r2SCAN+rVV10 predicts that the reaction NH3(g) + CH3* → NH2* + CH4(g) (exchange with a surface group; the molecule's H atom bonds to the surface group's C atom, and the rest of the molecule stays on the surface) at a surface Ga atom on otherwise unpassivated GaN(101̄0) surface (adjacent N-H group, surface supercell of 1.32 nm²) (remark: the saddle covers only a later part of the step) has a zero-point correction to the activation barrier (from the adsorbed state) of -0.15 eV and a zero-point correction to the transition-state energy (relative to the separated reactants) of -0.02 eV.